Calculated properties

Q: What does HISS give for the Zn_In-H complex near the amorphous Al2O3/bixbyite In2O3(001) interface (distance to interface 1: 3.9 Å, bixbyite In2O3 side) (remark: one site in one model; its depth differs with its charge; not checked against measurements)?
A: The binding energy E_b referenced to an isolated H atom, positive for a bound state, with the defect charge unchanged at 0 is 5.03 eV, the E_b vs. free H atom (E_F = E_v + E_g/2 in bixbyite In2O3, > 0 if bound) is 4.67 eV and the H binding energy relative to the gas-phase atom (positive when bound, electron chemical potential at the CBM of bixbyite In2O3) is 2.89 eV.